Computed values

r²SCAN gives Cu15Rh2Sr2 [R-3m] an EFG tensor eigenvalue V_zz for Sr of -0.28 ×10²¹ V/m², a quadrupole asymmetry parameter for strontium of 0.00, a magnitude of the Sr quadrupole coupling constant of 2.06 MHz, a highest nuclear quadrupole resonance frequency of strontium of 0.343 MHz, an EFG tensor eigenvalue V_zz for Rh of 3.15 ×10²¹ V/m² and a quadrupole asymmetry parameter for rhodium of 0.00. r²SCAN gives Ga3VNb4 [I4/mcm] a formation energy per atom of -0.4 eV atom⁻¹.